* ZrNb2C3 (P-3m1): r²SCAN ρ(300 K) for 8 nm × 8 nm wire from r2SCAN 41.5 μΩ·cm
* Zn₃Ag₂Ba (P6/mmm): r²SCAN ρ(300 K) for 8 nm × 8 nm wire from r2SCAN 27.4 μΩ·cm
* Al₂YSi₂ (P-3m1): r²SCAN ρ(300 K) for 8 nm × 8 nm wire from r2SCAN 20.4 μΩ·cm
* Pt₆ZrTb (Fm-3m): r²SCAN ρ(300 K) for 8 nm × 8 nm wire from r2SCAN 24.9 μΩ·cm
* V₃N₂ (R-3c): r²SCAN ρ(300 K) for 8 nm × 8 nm wire from r2SCAN 65.6 μΩ·cm
* InZr₃N (Cmcm): r²SCAN ρ(300 K) for 8 nm × 8 nm wire from r2SCAN 24.1 μΩ·cm
* ZnSr₂GeSi₂ (Pmm2): r²SCAN ρ(300 K) for 8 nm × 8 nm wire from r2SCAN 37.8 μΩ·cm
* Lu₃SeS₂ (P-3m1): r²SCAN ρ(300 K) for 8 nm × 8 nm wire from r2SCAN 64.2 μΩ·cm
* Ho₄Sb₃Te (Pm-3m): r²SCAN ρ(300 K) for 8 nm × 8 nm wire from r2SCAN 41.3 μΩ·cm
* AuMgLi₄ (P6/mmm): r²SCAN ρ(300 K) for 8 nm × 8 nm wire from r2SCAN 20.6 μΩ·cm
* Tl₄Er₃ (R-3): r²SCAN ρ(300 K) for 8 nm × 8 nm wire from r2SCAN 102.6 μΩ·cm
* ZnRh₄Si₂ (I4/mmm): r²SCAN ρ(300 K) for 8 nm × 8 nm wire from r2SCAN 25.4 μΩ·cm